Calculated properties

TlHBr2, (100) film, about 7 Å thick (on the ordered crystal's own axes), with Cl for the outermost Br | HSE06 hybrid DFT | calculated E_gap: 3.72 eV
Rh2Pd (space group I4/mmm), Ni-on-Rh substitution, 1 in 18 | r2SCAN+rVV10 | spin polarization ratio near the Fermi energy: 4.87 % | net spin magnetic moment per cell: 11.3 Bohr magnetons | maximum atom-resolved spin moment: 1.117 Bohr magnetons
La2RuPt3P4 (space group P-4m2) | r2SCAN meta-GGA | mean density of states in a window of roughly ±0.4 eV centred on E_F: 0.430 states/eV per atom
Cu3AsSSe3 (space group Cm), Ge-on-As substitution, 1 in 4 | DFT-LDA | mean density of states in a window of roughly ±0.4 eV centred on E_F: 0.389 states/eV per atom
TiV3 (space group Cmcm), (110) slab, 9.9 Å film | DFT (PBEsol) | surface energy γ: 2.40 J m-2
ordered GaAs0.5Sb0.5 (space group P3m1), Al-on-Ga substitution (next to 4 Sb), 1 in 16 | r2SCAN50 | calculated largest gap near E_F: 2.194 eV | calculated ε(lowest unoccupied) − ε(highest occupied): 2.194 eV; vs expt.: undoped GaAs0.5Sb0.5 (alloy, F-43m): band gap 0.81 eV
CoPdNi2 (space group P-6m2), (11-20) slab, 5.1 Å film | r2SCAN meta-GGA | work function: 4.45 eV
Sn4S6SeTe (space group P3m1), neutral S vacancy (site 5 of 6), 36-atom cell, from the pure elements | r2SCAN+D3(BJ) | E_f: 1.84 eV
In3AlAs3Sb (space group Pm) | HISS | calculated largest gap near E_F: 0.888 eV | calculated ε(lowest unoccupied) − ε(highest occupied): 0.888 eV
La2NTe (space group Cccm), Se substituting for Te, 1 in 8 | DFT-LDA | mean density of states in a window of roughly ±0.4 eV centred on E_F: 0.520 states/eV per atom
ordered Sc0.75In0.25N (space group Cmmm), C-on-N substitution (site 3 of 4), 1 in 16 | HSE06 hybrid DFT (remark: doubtful: the run may have ended in a false, metastable or unconverged electronic or spin state) | calculated largest gap near E_F: 0.845 eV | net spin magnetic moment per cell: 0.500 Bohr magnetons | maximum atom-resolved spin moment: 0.261 Bohr magnetons
NbAl17 (space group R3m) | LAK | mean density of states in a window of roughly ±0.4 eV centred on E_F: 0.385 states/eV per atom
In2Ga2Al3Sb7 (space group P1), neutral In vacancy (site 1 of 2), 28-atom cell, from the pure elements | MACE-MPA-0 (machine-learned potential) | E_f: 1.48 eV
MgZrNi2 (space group Fm-3m), (110) slab, 4.4 Å film | r2SCAN meta-GGA | mean nearest-neighbor separation: 2.491 Å | vertical distance between the film's topmost and bottommost nuclei: 2.662 Å | minimum nearest-neighbour distance: 2.452 Å
Cd5HgS3Se3 (space group P3m1), neutral S vacancy (site 3 of 3), 36-atom cell, from the pure elements | PET-OMAD-S (machine-learned potential) | E_f: 2.69 eV
ordered Mg0.2Cd0.8Se (space group I-4), (100) slab, 19.1 Å film | DFT (PBEsol) | surface energy γ: 0.65 J m-2
HfPd4Zn5 (space group P4/mmm), (101) slab, 9.1 Å film | r2SCAN+SOC | work function: 4.32 eV
CoAuSn4, (10-10) film, about 8 Å thick ({211} on the underlying cubic axes), with Bi for the outermost Sn | r2SCAN meta-GGA | calculated E_gap: 0.00 eV
Pt2Sn3 (space group R-3c), (10-11) surface, 5.6 Å film | DFT (PBEsol) | work function: 4.51 eV
MgSc6Cu5 (space group Cmmm), (010) slab, 13.8 Å film | HSE06 hybrid DFT | work function: 3.55 eV
AlB2-type ScB2, Cl-on-B substitution, 1 in 16 | r2SCAN meta-GGA | ΔE_sub: 3.08 eV
HfNi4Al3 (space group R-3m), neutral Ni-on-Hf antisite, 32-atom cell | HSE06 hybrid DFT | mean density of states in a window of roughly ±0.4 eV centred on E_F: 0.369 states/eV per atom
Pt2AuSn4 (space group R-3m), (10-11) surface, 11.3 Å film | PET-OMat-S (machine-learned potential) | surface energy γ: 0.59 J m-2
Nb5Fe4Si4 (space group I4/m), neutral Nb-on-Fe antisite defect, 26-atom cell | DFT (PBEsol) | mean density of states in a window of roughly ±0.4 eV centred on E_F: 0.664 states/eV per atom